Calculated properties

compound & symmetry & case & theory & remark & result \\
\hline
non-crystalline In2O3 & - & In atom (bonded to 6 O; 3.73 Å from the defect) at an O vacancy (charge 0; the missing O was bonded to 4 In; nearest metals In at 1.8 Å, In at 2.0 Å, In at 2.6 Å, In at 3.0 Å and In at 3.7 Å) & LAK on r2SCAN geometries & such values missed their lab check, which had only other elements; a learned potential made the glass; it may ionize in a larger cell & C_Q (e²qQ/h) of ¹¹⁵In -174 MHz \\
a-SiO2, 1.4 free OH per square nanometre & - & reaction Si* + HCOOH(g) → Si(HCOO)* + H* (on O) at a top Si atom (originally bonded to 4 O), 1.45 nm^2 surface supercell & RPBE//r2SCAN+rVV10 & not checked against measurements; one patch of a glass that a learned potential made; the site is in a strained three-membered ring; the surface is metastable, as it has a lower form & reaction energy for uptake of the ligand -0.54 eV \\
SrPd2Bi2 & P21/m & DFT-r2SCAN optimised structure, b0 < a0 < c0 & r2SCAN with spin–orbit coupling + Boltzmann transport with a constant mean free path & not checked against measurements; without dispersion, so weakly bound layers or chains may lie too far apart & three-axis average of the transverse orbital MR at a field-mean free path product of 100 T nm 2.2 %; three-axis average of the transverse orbital MR at a field-mean free path product of 1000 T nm 49 %; longitudinal Lorentz-force magnetoresistance Δρ/ρ0 (three-axis mean, B × mean free path = 100 T nm) 1.1 %; longitudinal Lorentz-force magnetoresistance Δρ/ρ0 (three-axis mean, B × mean free path = 1000 T nm) 15 % \\
non-crystalline In–Ga–Zn oxide with [In]:[Ga]:[Zn] = 1:3:6 & - & O atom (bonded to 3 Zn; 2.94 Å from the defect) at interstitial H (charge -1; as H on metal; nearest metals Zn at 1.6 Å, Ga at 2.4 Å, Zn at 2.8 Å, Zn at 2.9 Å and Zn at 3.0 Å) & DFT (r2SCAN) & such values missed their lab check; a learned potential made the glass; usually not the lowest form at this charge & ¹⁷O quadrupolar coupling constant C_Q 4.54 MHz; EFG asymmetry parameter η 0.74 \\
polar orthorhombic (Pca21) Hf0.5Zr0.5O2 with Ce on 6.25% of the cation sites & - & stress-free, Hf15Zr15Ce2O64 SQS supercell, one configuration & DFT (PBEsol) & not checked against measurements & average high-frequency dielectric constant ε∞ 5.50 \\
MoS2 nanosheet one layer thick, carrying 8.6 H adatoms per square nanometre & - & 1.40 nm^2 surface supercell & r2SCAN+rVV10 & a rebuilt layer, which a real surface needn't reach & highest occupied state of the slab relative to the vacuum level -4.88 eV; conduction band minimum of the slab relative to vacuum -4.61 eV \\
interstitial H near the interface of Hf0.5Zr0.5O2/SiO2 on Si(001) & - & 2.8 Å into the amorphous SiO2 from interface 3, the second interface of SiO2 with Hf0.5Zr0.5O2, bonded to 1 O at charge +1, bonded to 1 Si at charge -1 & TASK & one site in one model; shallow levels aren't counted; includes a wider rearrangement of the stack & thermodynamically stable charge state with the Fermi level at the Si valence band maximum 1 e; q(EF = EC), Si -1 e \\
the gas-phase dissociative ionization e⁻ + SiMe2(NiPr2) → SiMe(NiPr2) + CH3⁺ + 2 e⁻ & - & - & r2SCAN-D4//ωB97X-D3(BJ) & not checked against measurements & thermochemical onset at 0 K 12.27 eV \\
B2 AuCd & Pm-3m & at the r2SCAN equilibrium geometry & PBEsol + Boltzmann transport with a constant relaxation time & the same calculation in r2SCAN missed its lab check on Hall coefficients for a constant mean free path; the lattice has imaginary phonons at 295 K in one or more functionals; the mean Hall coefficient's sign depends on the scattering that is assumed & low-field ordinary Hall constant at 295 K (positive if hole-like) -0.023 ×10⁻¹⁰ m³/C \\
Be & P63/mmc & decohesion between adjacent (0001) planes, interlayer spacing 1.78 Å at the cleavage plane & DFT (r2SCAN) & - & decohesion stress at 0.15 Å opening without atomic relaxation 20.6 GPa; decohesion stress at 0.3 Å opening without atomic relaxation 32.7 GPa; decohesion stress at 0.45 Å opening without atomic relaxation 38.8 GPa; decohesion stress at 0.49 Å opening without atomic relaxation 39.1 GPa; decohesion stress at 0.6 Å opening without atomic relaxation 36.9 GPa; decohesion stress at 0.8 Å opening without atomic relaxation 27.2 GPa \\
reaction Al(hfac)(CH3)* → Al(CH3)* + hfac* on Rh(111) & - & hfac: hexafluoroacetylacetonate & r2SCAN+rVV10//rev-vdW-DF2 & the same calculation in rev-vdW-DF2 missed its lab check; the slab's lower magnetic state isn't used & Ea from the adsorbed reactant 1.37 eV \\
clean α-Al2O3(0001) surface & - & C atom (in C9H24HfN3; bonded to 3 H and C; 2.9 Å above the adsorbate-free surface's top heavy atom) of the adsorbed product of the step Hf(NEtMe)4 → Hf(NEtMe)3* + NEtMe*, θ = 0.73 nm⁻² & PBEsol ΔSCF on r2SCAN+rVV10 geometries & its lab check passed, but had no case like this; the product may have lower forms & C 1s core ionization energy (relative to the vacuum level of the surface with no adsorbate, calibrated using one experimental peak) 288.98 eV \\
cod adsorbed on Al-terminated θ-CuAl2(001) & - & cod: 1,5-cyclooctadiene & r2SCAN+rVV10//rev-vdW-DF2 & the same calculation in rev-vdW-DF2 missed its lab check & adsorption energy E_ads (negative = bound) -1.48 eV; formation energy ΔEf with respect to gaseous CH4 and H2 7.73 eV \\
the reaction SiH2F* → SiHF* + H* on Si-terminated IrSi(011) (axes b < a < c) & - & - & rev-vdW-DF2 & not checked against measurements & reaction energy at infinite separation of the adsorbed species -0.31 eV \\
dissociation of Si(GeH3)F3 into Si(GeH3)F2 and F in the gas phase & - & - & PBE0-D3(BJ)//ωB97X-D3(BJ) & not checked against measurements & energy required to break the bond at T = 0 K 6.54 eV \\
RuAl & Pm-3m & pure shear stress on the (110) plane in the [1-11] direction & RPBE & the same calculation in r2SCAN missed its lab check; in r2SCAN an instability sets in before the peak & ideal shear strength (first maximum of the true stress) 16.1 GPa \\
bare NiAl(110) surface & - & tetrakis(dimethylamido)hafnium adsorbed on a full inhibitor layer of aniline (bound by aniline → C6H6N* + ½ H2; 4.3 per nm²), simulation cell cross-section 0.92 nm² & r2SCAN+rVV10 & - & shortest Hf–H distance between the molecule and an inhibitor (Hf in the molecule, H in the inhibitor) 3.40 Å; precursor Hf height above the top non-hydrogen atom of the undisturbed layer 3.4 Å; q_Bader of the adsorbed molecule 0.01 e \\
3C-SiC & - & O_{C} defect, 3C polytype, q = +1, S = 1/2, ~Td & r2SCAN on HSE06 geometries & the cell is far too small for this state & total carbon spin population 0.21 electrons; total oxygen spin population 0.02 electrons; total silicon spin population 0.77 electrons \\
aqueous cleavage of the Si-O bond of Si(OH)2F-OSiH3 (a cluster model of SiO2) by water (helped by acetic acid) & - & explicit solvation by 3 further H2O, 1 mol dm⁻³ etchant, by an associative mechanism & ωB97M-V/SMD//B3LYP-D4 & this method missed its lab check & ΔGRC relative to isolated reactants (T = 25 °C) 9.9 kJ/mol; first transition-state free energy referenced to the reactants at infinite separation (silicon–oxygen bond formation, 25 °C) 36.0 kJ/mol; relative Gibbs energy of intermediate 1 (adduct, 25 °C, separated reactants = 0) 32.9 kJ/mol; relative Gibbs energy of TS2 (2 H transfers, 25 °C, separated reactants = 0) 52.0 kJ/mol; free energy of intermediate 2 (an adduct) with respect to the isolated reactants at 25 °C 50.8 kJ/mol; G(INT3, adduct) − G(separated reactants) at 25 °C 51.8 kJ/mol \\
gas-phase reaction Si(CH3)3(N(CH3)2) → SiH(CH3)3 + CH3NCH2 & - & - & r2SCAN-D4//PBE0-D3(BJ) & the same calculation in ωB97M-V missed its lab check on main-group barriers & Eyring activation enthalpy at 298 K (single step) 321.3 kJ/mol \\
gas-phase ion-pair formation e⁻ + TaCl5(NCMe) → TaCl5⁻ + MeCN⁺ + e⁻ & - & NCMe: acetonitrile & B2GP-PLYP-D3(BJ)//ωB97X-D3(BJ) & not checked against measurements & thermochemical onset at 0 K 10.54 eV \\
the reaction CH3CH* + O* → CH3C* + OH* on Cu(111) & - & - & harmonic transition-state theory on optB88-vdW//rev-vdW-DF2 & the same calculation in rev-vdW-DF2 missed its lab check on barriers & log10 k_fwd (s⁻¹ per site, unit coverages) at 200 °C 4.3; log10 k_fwd (s⁻¹ per site, unit coverages) at 300 °C 5.9; log10 k_fwd (s⁻¹ per site, unit coverages) at 400 °C 7.0; base-10 logarithm of the per-site reverse rate constant in s⁻¹ at 300 °C and unit coverages 2.2 \\
bare TiN(100) surface & - & reaction SiMe(NMe2)3 → SiMe(NMe2)2* + NMe2* (SiMe(NMe2)3 = tris(dimethylamino)(methyl)silane), simulation cell cross-section 1.16 nm² & RPBE//r2SCAN+rVV10 & not checked against measurements & reaction energy from the separated reactants to the adsorbed products 1.79 eV \\
uncovered (0001) face of ruthenium & - & C atom (in C13H17HfO; bonded to 3 H and O) of reacted Hf(MeCp)2Me(OMe) (split into C13H17HfO (on Ru) and CH3 (on Ru)), θ = 0.63 nm⁻² & RPBE ΔSCF on r2SCAN+rVV10 geometries & not checked against measurements; other products may be lower & core-level C 1s binding-energy shift (relative to C bonded to 3 H and O in gaseous Hf(MeCp)2Me(OMe), after adding the adsorbate-free surface's work function) -0.63 eV \\
an isolated pair of neutral Na and Ga atoms & - & lowest electronic state found, classical scattering by the repulsive part of the potential, by centre-of-mass energy & scalar-relativistic CCSD(T) & not checked against measurements & momentum-transfer cross section at 100 eV 2.82 Å²; momentum-transfer cross section at 300 eV 1.68 Å²; momentum-transfer cross section at 1000 eV 0.796 Å²; momentum-transfer cross section at 3000 eV 0.363 Å² \\
the aqueous cleavage of the Ti-O bond of Ti(OH)3-OTi(OH)3 (a cluster model of TiO2) by H2PO4⁻ & - & 3 further explicit waters, etchant at 1 mol/L, an alternative to the lowest path found, a path on which the metal first binds the new group & ωB97M-V/SMD//B3LYP-D4 & this method missed its lab check; the metal has fewer neighbors than in many solids, so may react far more easily than its film; the metal may hold too few waters; ωB97M-V's barriers on metals are below measured ones; forms with a further bridge, which can be much lower, were left out & free energy of activation ΔG_act (25 °C, max. rise from reactants or any prior minimum) 62.1 kJ/mol \\
beta-Si3N4 & - & Rh_{Si} defect & hybrid DFT (HSE06) & - & r_min(Rh–N), charge state q = -2 1.99 Å; magnitude of the Rh displacement from its lattice site for defect charge -2 0.19 Å; r_min(Rh–N), charge state q = -4 2.04 Å; magnitude of the Rh displacement from its lattice site for defect charge -4 0.68 Å; r_min(Rh–N), charge state q = -5 2.02 Å; magnitude of the Rh displacement from its lattice site for defect charge -5 0.74 Å \\
low-density a-InGaZnO4 model with ρ = 4.75 g·cm⁻³ & - & O vacancy (charge +1; the missing O was bonded to 2 In and 1 Ga; nearest metals In at 1.6 Å, Ga at 1.9 Å, Zn at 2.5 Å, In at 2.8 Å and Ga at 3.0 Å) & hybrid DFT (HSE06) & not checked against measurements; a learned potential made the glass & energy of charge state q minus the mean energy of states q−1 and q+1 (q is never stable when positive) 1.48 eV \\
Ca2MgPd2 & Immm & - & RPBE & not checked against measurements & SF, summed over both spins 20.5 Å⁻²; average Fermi velocity 7.34 ×10⁵ m/s; g(EF), electronic density of states per atom at the Fermi level 0.444 states/(eV atom) \\
polar orthorhombic (Pca21) Hf0.5Zr0.5O2 with Ge on 6.25% of the cation sites & - & fully relaxed, one Hf15Zr15Ge2O64 SQS, uniform switching through the tetragonal P4_2/nmc structure & r2SCAN+rVV10 & this method missed its lab check; real films switch at far lower fields & intrinsic coercive field for forward switching, from the steepest slope of the energy path 8.4 MV/cm; intrinsic Ec from the steepest slope of the path (backward) 8.3 MV/cm \\
reaction MoO2(acac)2* + H* → MoO2(acac)* + Hacac* on Mo(110) & - & Hacac: acetylacetone (enol), acac: acetylacetonate & r2SCAN+rVV10//rev-vdW-DF2 & the same calculation in rev-vdW-DF2 missed its lab check; the saddle is only one stage's, and another may be higher; DFT didn't follow the whole path & Ea relative to separately adsorbed reactants 1.86 eV \\
Ge-Ge bond-breaking step in germanium etching by aqueous F⁻ (cluster model GeH(OH)2-GeH3) & - & explicit solvation by 3 further H2O, 1 mol dm⁻³ etchant, by an associative mechanism & LC-ωPBE-D3(BJ)/SMD//B3LYP-D4 & this method missed its lab check; in ωB97M-V/SMD it lies below a neighboring minimum, so is no barrier from that side & first transition-state free energy referenced to the reactants at infinite separation (germanium–fluorine bond formation, 25 °C) 46.1 kJ/mol \\